Computed values

1. clean W(110) surface, surface W atom (bonded to H and 10 W; level with the adsorbate-free surface's top heavy atom; one of 2 alike) beside the adsorbed product of the step Et* → CH2=CH2* + H* (earlier: Et is adsorbed alone), surface coverage 0.88 nm⁻²: r2SCAN ΔSCF on r2SCAN+rVV10 geometries (remark: its lab check passed, but had no case like this; the product may have lower forms) core-level W 4f7/2 binding energy (from the Fermi level, calibrated to one measured line) 31.19 eV, core-level W 4f7/2 binding-energy shift (relative to the substrate's own line) -0.20 eV, initial-state part of the W 4f7/2 shift (relative to the substrate's own line) -0.06 eV, final-state (screening) part of the W 4f7/2 shift (relative to the substrate's own line) -0.14 eV